HSE06-D3(BJ)//r2SCAN+rVV10 gives the reaction Cl* + H* → HCl(g) (recombinative desorption) at two neighbouring top atoms (Si-Cl and Si-H) on otherwise H-covered 4H-SiC(0001) (0.98 nm² cell) (remark: not checked against measurements; its electronic state is in doubt) a reaction energy (to the separated products) of 4.35 eV.